Zr6NiBi2 (P-62m, hexagonal)
functional: r2SCAN+DMFT at 600 K with a fixed double counting, paramagnetic
charge gap of the paramagnetic DMFT solution: 0.0 eV
DMFT mass enhancement: 1.00
Sommerfeld constant per formula unit calculated within DMFT: 16.4 mJ/(mol K²)
largest DMFT instantaneous on-site magnetic moment (z component): 1.06 μ_B
largest long-lived local moment of the paramagnet along a single axis from dynamical mean-field theory: 0.10 μ_B

Sc2Mn3Ir (C2/m)
functional: PBEsol+DMFT at 600 K with a fixed double counting, paramagnetic
charge gap of the paramagnetic DMFT solution: 0.0 eV
largest DMFT instantaneous on-site magnetic moment (z component): 3.01 μ_B
local magnetic moment at long times in dynamical mean-field theory: 2.48 μ_B

Dy4Mg3Co2 (P2/m, monoclinic)
functional: PBEsol+DMFT at 600 K with a fixed double counting, paramagnetic
remark: 4f levels left out; 4f moments left out
charge gap of the paramagnetic DMFT solution: 0.0 eV
DMFT mass enhancement: 1.19
Sommerfeld constant per formula unit calculated within DMFT: 24.7 mJ/(mol K²)
largest DMFT instantaneous on-site magnetic moment (z component): 1.43 μ_B
largest long-lived local moment of the paramagnet along a single axis from dynamical mean-field theory: 0.27 μ_B

CaLuMn4Si4 (P4/mmm, tetragonal)
functional: PBEsol+DMFT at 600 K with a fixed double counting, paramagnetic
charge gap of the paramagnetic DMFT solution: 0.0 eV
largest DMFT instantaneous on-site magnetic moment (z component): 2.98 μ_B
local magnetic moment at long times in dynamical mean-field theory: 2.53 μ_B

C15 ZrFe2 (Fd-3m, cubic)
functional: r2SCAN+DMFT at 600 K with a fixed double counting, paramagnetic
charge gap of the paramagnetic DMFT solution: 0.0 eV
largest DMFT instantaneous on-site magnetic moment (z component): 1.99 μ_B
largest long-lived local moment of the paramagnet along a single axis from dynamical mean-field theory: 0.83 μ_B

MnCu5 (C2/m, monoclinic)
functional: PBEsol+DMFT at 600 K with a fixed double counting, paramagnetic
charge gap of the paramagnetic DMFT solution: 0.0 eV
largest DMFT instantaneous on-site magnetic moment (z component): 3.64 μ_B
local magnetic moment at long times in dynamical mean-field theory: 3.50 μ_B

FeAlTiO5 (Cmc21, orthorhombic), double counting: following, bands: pbesol, kelvin: 600
functional: PBEsol+DMFT at 600 K with no U on the anions, paramagnetic
charge gap of the paramagnetic DMFT solution: 1.73 eV
largest long-lived local moment of the paramagnet along a single axis from dynamical mean-field theory: 4.59 μ_B
largest DMFT instantaneous on-site magnetic moment (z component): 4.63 μ_B

DyCr2Si2C (P4/mmm, tetragonal), u: 5.3, double counting: fixed, bands: r2scan, kelvin: 600
functional: r2SCAN+DMFT at 600 K with U = 5.3 eV and a fixed double counting, paramagnetic
remark: 4f levels left out; 4f moments left out
charge gap of the paramagnetic DMFT solution: 0.0 eV
DMFT mass enhancement: 1.42
Sommerfeld constant per formula unit calculated within DMFT: 13.3 mJ/(mol K²)
largest long-lived local moment of the paramagnet along a single axis from dynamical mean-field theory: 0.38 μ_B
largest DMFT instantaneous on-site magnetic moment (z component): 1.87 μ_B

TiNb2C3 (C2/c, monoclinic), double counting: fixed, bands: pbesol, kelvin: 600
functional: PBEsol+DMFT at 600 K with a fixed double counting, paramagnetic
charge gap of the paramagnetic DMFT solution: 0.0 eV
DMFT mass enhancement: 1.07
Sommerfeld constant per formula unit calculated within DMFT: 5.1 mJ/(mol K²)
local magnetic moment at long times in dynamical mean-field theory: 0.08 μ_B
instantaneous local moment from dynamical mean-field theory: 1.65 μ_B

C36 TiCo2
functional: r2SCAN+DMFT at 600 K with a fixed double counting, paramagnetic
charge gap of the paramagnetic DMFT solution: 0.0 eV
DMFT mass enhancement: 1.37
Sommerfeld constant per formula unit calculated within DMFT: 14.5 mJ/(mol K²)
largest DMFT instantaneous on-site magnetic moment (z component): 1.60 μ_B
largest long-lived local moment of the paramagnet along a single axis from dynamical mean-field theory: 0.22 μ_B

ordered Hf0.5Ti0.5C (R-3m, rhombohedral)
functional: r2SCAN+DMFT at 600 K with a fixed double counting, paramagnetic
charge gap of the paramagnetic DMFT solution: 0.0 eV
DMFT mass enhancement: 1.02
largest DMFT instantaneous on-site magnetic moment (z component): 1.46 μ_B
largest long-lived local moment of the paramagnet along a single axis from dynamical mean-field theory: 0.00 μ_B

NiIrSi (F-43m, cubic)
functional: PBEsol+DMFT at 600 K with a fixed double counting, paramagnetic
charge gap of the paramagnetic DMFT solution: 0.0 eV
DMFT mass enhancement: 1.15
Sommerfeld constant per formula unit calculated within DMFT: 3.3 mJ/(mol K²)
largest DMFT instantaneous on-site magnetic moment (z component): 0.99 μ_B
largest long-lived local moment of the paramagnet along a single axis from dynamical mean-field theory: 0.03 μ_B

TiMn (Pm-3m, cubic)
functional: PBEsol+DMFT at 600 K with a fixed double counting, paramagnetic
charge gap of the paramagnetic DMFT solution: 0.0 eV
DMFT mass enhancement: 1.55
Sommerfeld constant per formula unit calculated within DMFT: 10.9 mJ/(mol K²)
largest DMFT instantaneous on-site magnetic moment (z component): 2.07 μ_B
local magnetic moment at long times in dynamical mean-field theory: 0.64 μ_B

Gd3Co2Ge4 (C2/m, monoclinic)
functional: r2SCAN+DMFT at 600 K with a fixed double counting, paramagnetic
charge gap of the paramagnetic DMFT solution: 0.0 eV
DMFT mass enhancement: 1.30
Sommerfeld constant per formula unit calculated within DMFT: 16.2 mJ/(mol K²)
largest DMFT instantaneous on-site magnetic moment (z component): 1.44 μ_B
largest long-lived local moment of the paramagnet along a single axis from dynamical mean-field theory: 0.30 μ_B

antiperovskite Co3AlC
functional: PBEsol+DMFT at 600 K with a fixed double counting, paramagnetic
charge gap of the paramagnetic DMFT solution: 0.0 eV
DMFT mass enhancement: 1.66
Sommerfeld constant per formula unit calculated within DMFT: 9.6 mJ/(mol K²)
instantaneous local moment from dynamical mean-field theory: 1.434 μ_B
local magnetic moment at long times in dynamical mean-field theory: 0.25 μ_B

Ti2NbZn (P4/mmm, tetragonal), double counting: fixed, bands: r2scan, kelvin: 600
functional: r2SCAN+DMFT at 600 K with a fixed double counting, paramagnetic
charge gap of the paramagnetic DMFT solution: 0.0 eV
DMFT mass enhancement: 1.14

Co2Al3 (I4/mmm, tetragonal)
functional: PBEsol+DMFT at 600 K with a fixed double counting, paramagnetic
charge gap of the paramagnetic DMFT solution: 0.0 eV
DMFT mass enhancement: 1.68
Sommerfeld constant per formula unit calculated within DMFT: 20.1 mJ/(mol K²)
largest DMFT instantaneous on-site magnetic moment (z component): 1.34 μ_B
largest long-lived local moment of the paramagnet along a single axis from dynamical mean-field theory: 0.32 μ_B

TaMnCo4 (F-43m, cubic)
functional: r2SCAN+DMFT at 600 K with a fixed double counting, paramagnetic
charge gap of the paramagnetic DMFT solution: 0.0 eV
instantaneous local moment from dynamical mean-field theory: 3.622 μ_B
local magnetic moment at long times in dynamical mean-field theory: 3.43 μ_B

V8Ga (R-3, rhombohedral), double counting: fixed, bands: pbesol, kelvin: 600
functional: PBEsol+DMFT at 600 K with a fixed double counting, paramagnetic
charge gap of the paramagnetic DMFT solution: 0.0 eV
DMFT mass enhancement: 1.31
Sommerfeld constant per formula unit calculated within DMFT: 48.5 mJ/(mol K²)
largest long-lived local moment of the paramagnet along a single axis from dynamical mean-field theory: 0.31 μ_B
largest DMFT instantaneous on-site magnetic moment (z component): 1.90 μ_B

TiGeSi (Cmcm, orthorhombic)
functional: PBEsol+DMFT at 600 K with a fixed double counting, paramagnetic
charge gap of the paramagnetic DMFT solution: 0.0 eV
DMFT mass enhancement: 1.13
Sommerfeld constant per formula unit calculated within DMFT: 2.0 mJ/(mol K²)
largest DMFT instantaneous on-site magnetic moment (z component): 1.64 μ_B
largest long-lived local moment of the paramagnet along a single axis from dynamical mean-field theory: 0.06 μ_B

ZrMn6Ga2Sn4 (P6/mmm), double counting: fixed, bands: r2scan, kelvin: 600
functional: r2SCAN+DMFT at 600 K with a fixed double counting, paramagnetic
charge gap of the paramagnetic DMFT solution: 0.0 eV
largest long-lived local moment of the paramagnet along a single axis from dynamical mean-field theory: 2.79 μ_B
largest DMFT instantaneous on-site magnetic moment (z component): 3.18 μ_B

LuFe4Al8 (I4/mmm), u: 6.1, double counting: fixed, bands: pbesol, kelvin: 600
functional: PBEsol+DMFT at 600 K with U = 6.1 eV and a fixed double counting, paramagnetic
charge gap of the paramagnetic DMFT solution: 0.0 eV
DMFT mass enhancement: 2.50
Sommerfeld constant per formula unit calculated within DMFT: 131.1 mJ/(mol K²)
largest long-lived local moment of the paramagnet along a single axis from dynamical mean-field theory: 0.97 μ_B
largest DMFT instantaneous on-site magnetic moment (z component): 1.91 μ_B

Fe5Ge2 (C2/m, monoclinic)
functional: PBEsol+DMFT at 600 K with a fixed double counting, paramagnetic
charge gap of the paramagnetic DMFT solution: 0.0 eV
largest DMFT instantaneous on-site magnetic moment (z component): 2.30 μ_B
largest long-lived local moment of the paramagnet along a single axis from dynamical mean-field theory: 1.74 μ_B

Y3Ni6Al2 (Im-3m, cubic)
functional: PBEsol+DMFT at 600 K with a fixed double counting, paramagnetic
charge gap of the paramagnetic DMFT solution: 0.0 eV
DMFT mass enhancement: 1.14
Sommerfeld constant per formula unit calculated within DMFT: 17.0 mJ/(mol K²)
largest DMFT instantaneous on-site magnetic moment (z component): 1.00 μ_B
largest long-lived local moment of the paramagnet along a single axis from dynamical mean-field theory: 0.04 μ_B

Fe6Ga (R-3m, rhombohedral)
functional: r2SCAN+DMFT at 600 K with a fixed double counting, paramagnetic
charge gap of the paramagnetic DMFT solution: 0.0 eV
largest DMFT instantaneous on-site magnetic moment (z component): 2.52 μ_B
largest long-lived local moment of the paramagnet along a single axis from dynamical mean-field theory: 2.10 μ_B

Co21Sn2B6 (Fm-3m, cubic), j: 1.25, double counting: fixed, bands: r2scan, kelvin: 600
functional: r2SCAN+DMFT at 600 K with J = 1.25 eV and a fixed double counting, paramagnetic
charge gap of the paramagnetic DMFT solution: 0.0 eV
largest long-lived local moment of the paramagnet along a single axis from dynamical mean-field theory: 0.94 μ_B
largest DMFT instantaneous on-site magnetic moment (z component): 1.74 μ_B

CuGaCr4Se8 (F-43m, cubic)
functional: PBEsol+DMFT at 600 K with a fixed double counting, paramagnetic
charge gap of the paramagnetic DMFT solution: 0.5 eV
largest DMFT instantaneous on-site magnetic moment (z component): 3.46 μ_B
local magnetic moment at long times in dynamical mean-field theory: 3.25 μ_B

MnFe2Co (Fm-3m, cubic), double counting: fixed, bands: pbesol, kelvin: 600
functional: PBEsol+DMFT at 600 K with a fixed double counting, paramagnetic
charge gap of the paramagnetic DMFT solution: 0.0 eV
largest long-lived local moment of the paramagnet along a single axis from dynamical mean-field theory: 2.74 μ_B
largest DMFT instantaneous on-site magnetic moment (z component): 3.17 μ_B

Ti3V2Mn3 (R3m, rhombohedral), j: 0.45, double counting: fixed, bands: r2scan, kelvin: 600
functional: r2SCAN+DMFT at 600 K with J = 0.45 eV and a fixed double counting, paramagnetic
charge gap of the paramagnetic DMFT solution: 0.0 eV
DMFT mass enhancement: 1.49
Sommerfeld constant per formula unit calculated within DMFT: 49.9 mJ/(mol K²)
largest long-lived local moment of the paramagnet along a single axis from dynamical mean-field theory: 0.88 μ_B
largest DMFT instantaneous on-site magnetic moment (z component): 1.96 μ_B

YCoC (P42/mmc), double counting: fixed, kelvin: 600
functional: r2SCAN+DMFT at 600 K with a fixed double counting, paramagnetic
charge gap of the paramagnetic DMFT solution: 0.0 eV
observed: YCoC (P42/mmc): band gap 0 eV (a metal, no gap)

MnCoB3 (Cmcm, orthorhombic)
functional: r2SCAN+DMFT at 600 K with a fixed double counting, paramagnetic
charge gap of the paramagnetic DMFT solution: 0.0 eV
largest DMFT instantaneous on-site magnetic moment (z component): 2.26 μ_B
largest long-lived local moment of the paramagnet along a single axis from dynamical mean-field theory: 1.41 μ_B

TiMo (Cmmm, orthorhombic)
functional: r2SCAN+DMFT at 600 K with a fixed double counting, paramagnetic
charge gap of the paramagnetic DMFT solution: 0.0 eV
DMFT mass enhancement: 1.12
instantaneous local moment from dynamical mean-field theory: 1.727 μ_B
local magnetic moment at long times in dynamical mean-field theory: 0.14 μ_B